Calculations on the (11-20) Ta2WN3 surface in P-6m2 (t_film = 4.4 Å) with r2SCAN yield an avg. NN distance rNN of 2.102 Å, a slab thickness between the outermost nuclei of 2.786 Å and a smallest interatomic separation of 2.068 Å.

With PBEsol, we obtain for a (100)-oriented slab of Co3Pt2Ni4 (around 11 Å in thickness, indices relative to the ordered structure's axes, outermost Ni exchanged for Ru) an avg. NN distance rNN of 2.460 Å, a geometric thickness (center to center of the outermost atoms) of 10.20 Å and a nearest-neighbour separation between a substitutional atom and the host film of 2.501 Å.

With r2SCAN, we obtain for the (100) Co8Al surface in I4/mmm (t_film = 11.1 Å) an avg. NN distance rNN of 2.389 Å, a slab thickness between the outermost nuclei of 9.773 Å and a smallest interatomic separation of 2.327 Å.

With PBEsol, we obtain for the (10-11) surface of Fe3GaAl in R-3m (4.2 Å film) an avg. NN distance rNN of 2.383 Å, a slab thickness between the outermost nuclei of 3.271 Å and a smallest interatomic separation of 2.332 Å.

Calculations on the (001) surface of Nb2Ni7 in C2/m (17.6 Å film) with r2SCAN yield an avg. NN distance rNN of 2.394 Å, a slab thickness between the outermost nuclei of 15.85 Å and a smallest interatomic separation of 2.269 Å.

With HSE06, we obtain for the (010) MgZn2O3 surface in Pmn21 (t_film = 9.6 Å) an avg. NN distance rNN of 1.924 Å, a slab thickness between the outermost nuclei of 8.034 Å and a smallest interatomic separation of 1.864 Å.

Calculations on a (100)-oriented slab of BaGa3Al (approx. thickness 11 Å, Sn instead of the outermost Al) with PBEsol yield an avg. NN distance rNN of 2.786 Å, a geometric thickness (center to center of the outermost atoms) of 9.486 Å and a nearest-neighbour separation between a substitutional atom and the host film of 2.731 Å.

Calculations on the (110) surface of cubic BaF2 in Fm-3m (6.5 Å film) with HSE06 yield an avg. NN distance rNN of 2.610 Å, a slab thickness between the outermost nuclei of 4.216 Å and a smallest interatomic separation of 2.578 Å.